Computed values

[r2SCAN+rVV10 shifted to the HSE06 gap] MnPS3 in C2/m: refractive index at 589 nm normal to the ab plane = 2.31, refractive index at 589 nm for light polarized along b = 2.68, n (E ∥ a, λ = 589 nm) = 2.68
[r²SCAN] YMg2Zn4 in Immm: C44 = 40.4 GPa, C55 = 12.0 GPa, C66 = 33.4 GPa
[r2SCAN shifted to the HSE06 gap] NaSr2AcF8 in Pmmm: n (E ∥ a, λ = 589 nm) = 1.46, refractive index at 589 nm for light polarized along b = 1.47, c-axis refractive index at 589 nm = 1.47
[r2SCAN+U] Ba2Co2ClF7 in P21/m: net spin moment = 0.00 Bohr magnetons per atom
[r²SCAN] Fr2RbCuF6 in Fm-3m: Cu-projected spin moment magnitude from a calculation with spin-orbit coupling = 1.21 μB
[r2SCAN+rVV10] K4MnU3S12 in Im-3m: magnetic moment at the Mn site = 4.25 μB, magnetic moment at the U site = 0.20 μB
[r2SCAN shifted to the HSE06 gap] CoAsS in P213: direct absorption coefficient at 589 nm = 1.4 per μm, η_max of an ideal 0.5 μm thick solar cell (direct transitions only) = 16.6 %
[r²SCAN] Pt3As2 in Ibam: V_zz at the As nucleus = 9.71 ×10²¹ V/m², quadrupole asymmetry parameter for arsenic = 0.45, abs(C_Q) for As = 73.0 MHz, highest pure quadrupole resonance frequency of arsenic = 37.7 MHz
[r²SCAN] Y7SbS5 in Cmcm: nearest-neighbour Y–S distance = 2.70 Å, nearest-neighbour Y–Sb distance = 3.04 Å
[r2SCAN + spin-orbit coupling] K2CdBe2S4 in C2/m: r2SCAN band gap with spin-orbit coupling = 2.78 eV
[r²SCAN] ScNiAs2 in I4/mmm: V_zz at the Sc nucleus = 0.24 ×10²¹ V/m², quadrupole asymmetry parameter for scandium = 0.00, abs(C_Q) for Sc = 1.26 MHz, highest pure quadrupole resonance frequency of scandium = 0.271 MHz, V_zz at the Ni nucleus = -0.15 ×10²¹ V/m², quadrupole asymmetry parameter for nickel = 0.00
[r²SCAN] Sr6RhPt2 in P-31m: mean Bader atomic volume of strontium = 27.3 Å^3, mean Bader atomic volume of rhodium = 68.8 Å^3, mean Bader atomic volume of platinum = 48.5 Å^3
[r2SCAN+rVV10] CsHgSbTe3 in Cmc21: energy above the convex hull = 0.0 meV per atom, cohesive energy = 2.48 eV atom⁻¹, ρ = 6.34 g cm⁻³, formation energy per atom including spin-orbit coupling = -0.511 eV atom⁻¹
[r2SCAN+U] MgV2O4 in P1: theoretical minimum vertical gap between the valence and conduction bands = 0.97 eV
[r²SCAN] Li3Hg2SbO6 in C2/m: ΔH_f = -1.37 eV atom⁻¹
[r²SCAN] BaPtPb3 in I4mm: L* = 80, color coordinate a* = 0.00, b* (CIELAB color) = 3, C*_ab = 3
[r²SCAN] TaMnPt2 in P4/mmm: first-neighbor distance r(Pt–Pt) = 2.75 Å, nearest-neighbour Ta–Mn distance = 2.75 Å
[r²SCAN] HfTaNb6 in Amm2: Hf 5d PDOS at E_F (states/eV/Hf atom) = 1.15, Ta 5d PDOS at E_F (states/eV/Ta atom) = 1.11, Nb 4d PDOS at E_F (states/eV/Nb atom) = 1.15
[r²SCAN] Mn3GeN in I4/mcm: L* = 76, color coordinate a* = 1, b* (CIELAB color) = 3, C*_ab = 3
[r²SCAN] BaIn4Sn3 in P4/mmm: unscreened Drude plasma frequency ħω_p = 5.31 eV, smallest eigenvalue of the unscreened plasma frequency tensor = 1.98 eV, lowest plasmon frequency = 11.07 eV, solar energy absorption of an opaque layer = 34 %, T_lum (film thickness 10 nm) = 18 %, hyperbolic bandwidth = 0.00 eV
[r²SCAN] Y6AsP3S2 in C2/m: unscreened Drude plasma frequency ħω_p = 4.35 eV, smallest eigenvalue of the unscreened plasma frequency tensor = 4.24 eV, lowest plasmon frequency = 1.43 eV, optical transparency window width ΔE above the plasmon = 0.20 eV, solar energy absorption of an opaque layer = 59 %, T_lum (film thickness 10 nm) = 63 %
[r²SCAN] Pd2Se in C2/c (remark: metallic, and in good metals electrons carry most of the heat): bulk/shear modulus ratio = 4.67, longitudinal wave velocity = 4.15 km/s, transverse acoustic velocity = 1.69 km/s, average sound velocity = 1.91 km/s, Debye temperature T_D = 224 K, minimum lattice thermal conductivity = 0.65 W m⁻¹ K⁻¹
[r2SCAN + spin-orbit coupling] Ca2Al2O5 in Ima2: SOC-induced valence-band spin splitting = 0.00 meV, conduction-band spin splitting = 0.00 meV
[r2SCAN shifted to the HSE06 gap] RbLi3U4S12 in Im-3: direct absorption coefficient at 589 nm = 0.00 per μm, η_max of an ideal 0.5 μm thick solar cell (direct transitions only) = 11.9 %
[r²SCAN] LuIrGe in Pnma: interband contribution to ε_2 at 0.5 eV = 16, interband contribution to ε_2 at 0.75 eV = 28, interband contribution to ε_2 at 1 eV = 21, interband contribution to ε_2 at 1.25 eV = 21, interband contribution to ε_2 at 1.5 eV = 18, interband contribution to ε_2 at 2 eV = 14
[r²SCAN] Ca2B5 in C2/c: interband contribution to ε_2 at 0.5 eV = 37, interband contribution to ε_2 at 0.75 eV = 14, interband contribution to ε_2 at 1 eV = 6.9, interband contribution to ε_2 at 1.25 eV = 4.9, interband contribution to ε_2 at 1.5 eV = 8.4, interband contribution to ε_2 at 2 eV = 12
[r²SCAN] Rb5(HF2)F4·2H2O in Pccn: energy above the convex hull = 0.0 meV per atom, cohesive energy = 3.64 eV atom⁻¹, ρ = 3.42 g cm⁻³
[r²SCAN] ScTiSnC in P-3m1: ΔH_f = -0.77 eV atom⁻¹
[r2SCAN+U] Mg14NiCrO16 in P4/mmm: abs(C_Q) for Cr = 29.9 MHz, highest pure quadrupole resonance frequency of chromium = 14.9 MHz
[r²SCAN] TlEuW2O8 in C2/c: magnetisation μ_0M = 0.43 T
[r²SCAN] Rh5PdAl6 in Immm: ρλ figure of merit along the worst transport axis = 17.6 ×10⁻¹⁶ Ω m²
[r2SCAN+U] CuMnRhO6 in C2/c: ΔH_f = -1.00 eV atom⁻¹